First-principles data

Crystal & Symmetry & Case & Functional & Remark & Result & experimental value \\
\hline
B2 LiAu & - & +1% equibiaxial strain in (111) & PW91 & - & electronic density of states near the Fermi level (within about 0.2 eV) 0.232 states/eV per atom; Fermi-surface average of vF 11.16 10⁵ m/s; total energy per atom referenced to zero strain 1.080 meV atom⁻¹; ⟨σ∥⟩ (tension positive) 1.165 GPa & - \\
hexagonal FeSi & P6_3/mmc & - & LAK & - & electronic density of states near the Fermi level (within about 0.2 eV) 0.603 states/eV per atom; Fermi-surface average of vF 4.357 10⁵ m/s; spin polarization ratio near the Fermi energy -40.17 %; maximum local spin moment 2.408 μB & - \\
cubic Cr3Ge & Pm-3m & - & PBE & - & electronic density of states near the Fermi level (within about 0.2 eV) 1.399 states/eV per atom & - \\
Ag & Fm-3m & - & PBEsol & - & electronic density of states near the Fermi level (within about 0.2 eV) 0.263 states/eV per atom; Fermi-surface average of vF 14.19 10⁵ m/s; G_Hill 34.90 GPa; polycrystalline Young's modulus (Hill) 95.40 GPa; stiffness matrix element C12 106.8 GPa; stiffness matrix element C44 53.32 GPa & shear modulus = 30 GPa (bulk), Young's modulus = 80 GPa (fcc), C12 = 97.3 GPa (0 K, adiabatic), C44 = 45.4 GPa (cubic, 298 K) \\
ZrSnSe2Te2 & - & nanosheet, +3% equibiaxial in-plane strain & r²SCAN & - & electronic density of states near the Fermi level (within about 0.2 eV) 0.199 states/eV per atom; total energy per atom referenced to zero strain 13.06 meV atom⁻¹; avg. in-plane σ2D (tension > 0) 1.083 N/m & - \\
orthorhombic FeNiB2 & Amm2 & [010] axis strained uniaxially by +1.2% & LDA & - & electronic density of states near the Fermi level (within about 0.2 eV) 0.527 states/eV per atom; Fermi-surface average of vF 2.245 10⁵ m/s; spin polarization ratio near the Fermi energy -14.51 %; maximum local spin moment 0.492 μB; total energy per atom referenced to zero strain 0.914 meV atom⁻¹; σ (uniaxial, tension positive) 2.752 GPa & - \\
monoclinic NbWS4 & Cm & shear strain of +3.6% between the [001] and [010] directions & GFN1-xTB (tight binding) & - & electronic density of states near the Fermi level (within about 0.2 eV) 0.718 states/eV per atom; total energy per atom referenced to zero strain 3.465 meV atom⁻¹; shear component of the stress tensor 1.893 GPa & - \\
hexagonal Co3NiCu3Zn & P-6m2 & pressurized to 2 GPa & RPBE & - & electronic density of states near the Fermi level (within about 0.2 eV) 0.796 states/eV per atom; spin polarization ratio near the Fermi energy -53.97 %; maximum local spin moment 1.527 μB & - \\
ReTe2 & - & sheet & PBEsol & - & electronic density of states near the Fermi level (within about 0.2 eV) 0.759 states/eV per atom & - \\
B2 NiGa & Pm-3m & - & r²SCAN & - & electronic density of states near the Fermi level (within about 0.2 eV) 0.408 states/eV per atom; Fermi-surface average of vF 7.323 10⁵ m/s & - \\
cubic Au & Fm-3m & - & LDA & - & electronic density of states near the Fermi level (within about 0.2 eV) 0.281 states/eV per atom; Fermi-surface average of vF 13.45 10⁵ m/s; G_Hill 25.05 GPa; polycrystalline Young's modulus (Hill) 72.03 GPa; stiffness matrix element C11 211.7 GPa; stiffness matrix element C12 183.9 GPa & shear modulus = 27.8 GPa (298 K), Young's modulus = 78 GPa (fcc), C11 = 186 GPa (single crystal, 298 K, adiabatic), C12 = 157 GPa (single crystal, 298 K, adiabatic) \\
B27 TiSi & - & pressurized to 20 GPa & PBE & - & electronic density of states near the Fermi level (within about 0.2 eV) 0.265 states/eV per atom & - \\
tetragonal SrHfZn2 & P4/mmm & uniaxially strained by +2% along [001], zero transverse strain & PBE & - & electronic density of states near the Fermi level (within about 0.2 eV) 0.605 states/eV per atom; total energy per atom referenced to zero strain 2.032 meV atom⁻¹; σ (uniaxial, tension positive) 1.641 GPa & - \\
L10 NiZn & - & - & PBE & - & electronic density of states near the Fermi level (within about 0.2 eV) 0.313 states/eV per atom & - \\
Mn2Pt3Ni3 & Pmmm & - & PBE & - & electronic density of states near the Fermi level (within about 0.2 eV) 0.926 states/eV per atom; spin polarization ratio near the Fermi energy 15.20 %; maximum local spin moment 3.376 μB & - \\
tetragonal Hf2Fe4SnC & P4/mmm & - & PBE & doubtful: the average over energy may be far from the value at the Fermi level itself, and can even change the other way & electronic density of states near the Fermi level (within about 0.2 eV) 0.206 states/eV per atom & - \\
trigonal Au3AgIn & P3m1 & -2% equibiaxial strain in (0001) & PBE+D3 & - & electronic density of states near the Fermi level (within about 0.2 eV) 0.333 states/eV per atom; ⟨σ∥⟩ (tension positive) -0.944 GPa & - \\
cubic In4Sb3N & P-43m & - & LAK & - & electronic density of states near the Fermi level (within about 0.2 eV) 0.366 states/eV per atom & - \\
Hf2ZrTiN4 & Cmmm & at 2 GPa & PBE & - & electronic density of states near the Fermi level (within about 0.2 eV) 0.349 states/eV per atom & - \\
monoclinic PtPd2NiSi4 & Pm & - & PBE & - & electronic density of states near the Fermi level (within about 0.2 eV) 0.283 states/eV per atom & - \\
VMo2Si6 & Fmmm & +1.5% biaxial strain in the (100) plane & PBE & - & electronic density of states near the Fermi level (within about 0.2 eV) 0.358 states/eV per atom; total energy per atom referenced to zero strain 8.855 meV atom⁻¹; ⟨σ∥⟩ (tension positive) 6.860 GPa & - \\
orthorhombic AuBiCr2O6 & Pmm2 & - & PBE & - & electronic density of states near the Fermi level (within about 0.2 eV) 0.319 states/eV per atom; spin polarization ratio near the Fermi energy 100 %; maximum local spin moment 2.169 μB & - \\
SnGe & F-43m & - & PBEsol & doubtful & electronic density of states near the Fermi level (within about 0.2 eV) 0.049 states/eV per atom & - \\
hexagonal Ru5Pt & P-6m2 & -0.75% equibiaxial strain in (0001) & PBE & - & electronic density of states near the Fermi level (within about 0.2 eV) 0.948 states/eV per atom; total energy per atom referenced to zero strain 3.136 meV atom⁻¹; ⟨σ∥⟩ (tension positive) -4.646 GPa & - \\
rhombohedral Zr4MoN5 & R-3m & in the Ti4MoN5 lattice & r²SCAN & doubtful & electronic density of states near the Fermi level (within about 0.2 eV) 0.311 states/eV per atom & - \\
Au2AgGe & Amm2 & - & r²SCAN & - & electronic density of states near the Fermi level (within about 0.2 eV) 0.331 states/eV per atom & - \\
tetragonal TiCuNiAl & P4mm & - & PBEsol & - & electronic density of states near the Fermi level (within about 0.2 eV) 0.838 states/eV per atom; Fermi-surface average of vF 3.370 10⁵ m/s; Drude ħω_p (rms average over x, y and z) 5.010 eV; in-plane Drude plasma frequency 5.427 eV; Drude plasma frequency for light polarized along c 4.051 eV; orientation-averaged ρλ product 8.525 10⁻¹⁶ Ω m² & - \\
hexagonal TiN & P6_3/mmc & - & PBEsol & - & electronic density of states near the Fermi level (within about 0.2 eV) 0.351 states/eV per atom & - \\
monoclinic Nb2W2Mo & Cm & +3% equibiaxial strain in (001) & TPSS & - & electronic density of states near the Fermi level (within about 0.2 eV) 0.546 states/eV per atom & - \\
In5Sn & R32 & +2% biaxial strain in the (0001) plane, other dimensions held & PBEsol & doubtful: the k-mesh, or the interpolation on it, may be too coarse & electronic density of states near the Fermi level (within about 0.2 eV) 0.501 states/eV per atom & - \\
fluorite-type Al2Cu & - & - & PBEsol & - & electronic density of states near the Fermi level (within about 0.2 eV) 0.280 states/eV per atom; Fermi-surface average of vF 11.49 10⁵ m/s & - \\
trigonal ScMn2Sb2 & P-3m1 & +2.4% equibiaxial strain in (0001) & AM05 & - & electronic density of states near the Fermi level (within about 0.2 eV) 0.819 states/eV per atom; maximum local spin moment 3.452 μB & - \\